Task: estimate the r²SCAN+U result for LaCrF6 (space group R-3m).
Answer: largest atomic moment 2.39 μB, magnetisation 0.36 T and lead of parallel spins over the best other order 0.0 meV per magnetic atom